Computed values

C13H14ClN3O3 in P-1, #2 by r2SCAN+rVV10 shifted to the HSE06 gap -> refractive index at 589 nm for light polarized at 25° to a 1.51, 589 nm refractive index for polarization 19° off the c-axis 1.87, index of refraction at 36° to the b-axis for a wavelength of 589 nm 1.99
Nb3SBr7 in P3m1 by r2SCAN+rVV10 shifted to the HSE06 gap -> ordinary index n_o at 589 nm (E ⊥ c) 2.47, refractive index at 589 nm for light polarized along c 3.28
CaReO4Cl·2H2O in Cmcm, #63 by r2SCAN shifted to the HSE06 gap -> refractive index at 589 nm for light polarized along a 1.81, refractive index along the b axis at 589 nm 1.81, refractive index at 589 nm for light polarized along c 1.80
BaCoP2O8 in C2/m, #12 by r2SCAN+U shifted to the HSE06 gap -> 589 nm refractive index for polarization 3° off the c-axis 2.10, refractive index along the b axis at 589 nm 2.24, index of refraction at 589 nm approximately perpendicular to the bc-plane 2.63
AlK3As2 in P-1, #2 by r2SCAN+rVV10 shifted to the HSE06 gap -> 589 nm refractive index for polarization 22° off the c-axis 2.60, index of refraction at 27° to the b-axis for a wavelength of 589 nm 2.75, refractive index at 589 nm for light polarized at 29° to a 3.01
AlCaPO in Pmc21, #26 by r2SCAN shifted to the HSE06 gap -> refractive index at 589 nm for light polarized along a 2.46, refractive index along the b axis at 589 nm 2.31, refractive index at 589 nm for light polarized along c 2.30
Rh2CaO4 in Pnma, #62 by r2SCAN shifted to the HSE06 gap -> refractive index at 589 nm for light polarized along a 2.70, refractive index along the b axis at 589 nm 2.74, refractive index at 589 nm for light polarized along c 2.72
Np2KCs3Se6 in C2/m, #12 by r2SCAN+rVV10 shifted to the HSE06 gap -> 589 nm refractive index for polarization 20° off the c-axis 2.36, index of refraction at 17° to the b-axis for a wavelength of 589 nm 2.46, index of refraction at 589 nm approximately perpendicular to the bc-plane 2.83
Pr3GdAl4O12 in R32 by r2SCAN shifted to the HSE06 gap -> ordinary index n_o at 589 nm (E ⊥ c) 2.01, refractive index at 589 nm for light polarized along c 1.98
BaPbBe2F8 in C2/m by r2SCAN shifted to the HSE06 gap -> refractive index at 589 nm for light polarized along a 1.52, refractive index along the b axis at 589 nm 1.53, refractive index at 589 nm normal to the ab plane 1.55
Sn4GeS6 in Cc by r2SCAN+rVV10 shifted to the HSE06 gap -> 589 nm refractive index for polarization 53° off the c-axis 3.16, refractive index along the b axis at 589 nm 3.17, refractive index at 589 nm for light polarized at 18° to a 3.72
Co3(C4O4)2(OH)2 in C2/m by r2SCAN shifted to the HSE06 gap -> refractive index at 589 nm for light polarized at 26° to a 1.70, refractive index along the b axis at 589 nm 1.74, 589 nm refractive index for polarization 26° off the c-axis 1.87
La3MnGaS7 in P63 by r2SCAN shifted to the HSE06 gap -> ordinary index n_o at 589 nm (E ⊥ c) 2.61, refractive index at 589 nm for light polarized along c 2.62
InBiEu2O7 in Imma, #74 by r2SCAN shifted to the HSE06 gap -> refractive index at 589 nm for light polarized along a 2.32, refractive index along the b axis at 589 nm 2.24, refractive index at 589 nm for light polarized along c 2.29
ZnGeO3 in Pmma by r2SCAN shifted to the HSE06 gap -> refractive index at 589 nm for light polarized along a 1.83, refractive index along the b axis at 589 nm 1.89, refractive index at 589 nm for light polarized along c 1.85
Tl2UF6 in Immm by r2SCAN+U shifted to the HSE06 gap -> refractive index at 589 nm for light polarized along a 1.71, refractive index along the b axis at 589 nm 1.72, refractive index at 589 nm for light polarized along c 1.73